Computed values

compound; system; functional; remark; calculated band gap [eV]
BiInSb4Te9; sheet; HSE06@PBE; doubtful: the k-points may have missed a band edge, or a crossing of bands; 0.74